Computed values

formula	case	theory	remark	electron affinity χ [eV]
Bi2SSeTe	sheet	HSE06@PBE	doubtful	4.89
AlTe	sheet	DFT (PBEsol)	-	3.35
WSeTe	sheet, +1% uniaxial strain along a shortest lattice vector, other dimensions held	HSE06@PBE	-	3.13
HfSTe	sheet	DFT (PBE)	doubtful	5.28
GeSe	sheet, biaxial strain ε_∥ = -2%	PW91	-	3.46
CdGeI6	sheet	DFT (LDA)	-	5.64
ordered AlTe0.25Se0.5S0.25	sheet, ΔL/L_0 = +4% along the in-plane direction orthogonal to a shortest lattice vector, other dimensions clamped	PBE0@PBE	doubtful	3.33
GeBi2Te4	sheet	DFT (PBEsol)	doubtful	5.00
GaSbSeTe2	sheet	DFT (PBE)	doubtful	4.60
HfZrSe4	sheet, +2.4% uniaxial strain in its plane, at right angles to a shortest lattice vector, other dimensions held	DFT (PBE)	-	5.04
PtZrSnSe6	sheet, using the HfZrSnSe6 cell parameters	DFT (LDA)	-	5.32
ScSbSe2Te	sheet	AM05	doubtful	4.10